1. FeCo5Zn2(100) (I4/mmm, no. 139), film 3.9 angstroms in thickness: GGA-PBEsol electronic density of states near the Fermi level (within about 0.2 eV) 1.118 states/eV per atom, spin polarisation of the electronic states near the Fermi level -72.72 %, maximum spin magnetic moment on a single atom 2.853 Bohr magnetons
2. La4GeP2 (Cmcm), (010) surface, 13.7 Å film: vdW-DF3-opt2 electronic density of states near the Fermi level (within about 0.2 eV) 0.711 states/eV per atom
3. TiAsS4 (P2/m, no. 10), sheet, 1L: rev-vdW-DF2 electronic density of states near the Fermi level (within about 0.2 eV) 0.443 states/eV per atom
4. ScZr8(10-10) (P6/mmm, no. 191), film 14.9 angstroms in thickness: GGA-PBEsol electronic density of states near the Fermi level (within about 0.2 eV) 1.164 states/eV per atom
5. Hf2FeIn(110) (P4/mmm, no. 123), film 8.6 angstroms in thickness: HSE06 electronic density of states near the Fermi level (within about 0.2 eV) 0.659 states/eV per atom
6. ScAg8(110) (I4/mmm, no. 139), film 12.2 angstroms in thickness: HSEsol electronic density of states near the Fermi level (within about 0.2 eV) 0.363 states/eV per atom
7. WCo2Ni(100) (I-4m2, no. 119), film 5.3 angstroms in thickness: optPBE-vdW electronic density of states near the Fermi level (within about 0.2 eV) 1.256 states/eV per atom, spin polarisation of the electronic states near the Fermi level -31.72 %, maximum spin magnetic moment on a single atom 1.544 Bohr magnetons
8. TiVC(110) (I4_1md, no. 109), film 6.4 angstroms in thickness: vdW-DF-cx electronic density of states near the Fermi level (within about 0.2 eV) 0.912 states/eV per atom
9. ordered In0.75Ga0.25P0.5Sb0.5 (R3m, no. 160): r2SCAN+D3(BJ)-ATM electronic density of states near the Fermi level (within about 0.2 eV) 0.023 states/eV per atom
10. SrIrGe3 (I4mm), (100) surface, 13.3 Å film: LDA electronic density of states near the Fermi level (within about 0.2 eV) 0.450 states/eV per atom
11. NbRh8 (I4/mmm, no. 139): GGA-PBEsol electronic density of states near the Fermi level (within about 0.2 eV) 1.122 states/eV per atom
12. AuBi2Sb(11-20) (R-3m, no. 166), film 10.7 angstroms in thickness: r2SCAN+SOC (remark: doubtful) electronic density of states near the Fermi level (within about 0.2 eV) 0.383 states/eV per atom